Task: estimate the DFT (PBEsol) result for VTiN₂ (space group C2/m) (+0.75% uniaxial strain along [001]).
Answer: cell volume per atom 9 A^3/atom

Task: estimate the Stillinger-Weber (force field) result for HgCd₅Se₄Te₂ (space group P3m1).
Answer: cell volume per atom 30 A^3/atom